DFT results

HfRu3B (Pm-3m) by PBEsol+DMFT => maximum long-time d-shell magnetic moment in the paramagnetic phase 0.088 μ_B, highest instantaneous on-site magnetic moment of the d electrons 1.487 μ_B, quasiparticle mass enhancement 1/Z 1.169
PbZn3TeSSe2 (Cm, monoclinic) by HSE => computed energy gap 1.89 eV
Pd4AuIn (C2/m, monoclinic) by r2SCAN+SOC => heat of formation -0.36 eV/atom
RuO4 (I-42m, tetragonal), pressure: 1.5 GPa by LDA => lowest optical phonon frequency at Γ (imaginary shown as negative) 124.4 cm^-1
Rb2YScSe4 (P2/m, monoclinic) by mTASK => m_h* (harmonic average over directions) 0.559 m0
NiCu3Ag2 (P-3m1, trigonal), +2% axial strain in the [0001] direction by EAM (force field) => E_strained − E_unstrained 2.487 meV/atom, stress along the uniaxial loading direction (positive for tension) 2.876 GPa
TaMnIrAl (F-43m, cubic), -0.75% axial strain in the [111] direction by LDA (remark: without LO-TO splitting) => highest optical phonon frequency at Γ 328 cm^-1
LaPO3 (R3m, rhombohedral) by r²SCAN => heat of formation -2.88 eV/atom